DFT results

## RbEuSe2 (R-3m)
PBEsol+SOC results
electronic DOS in a window of about ±0.2 eV centered on the Fermi energy: 1.123 states/eV per atom
largest atomic spin magnetic moment: 6.219 μB
largest single-atom μ_orb (magnitude): 0.733 μB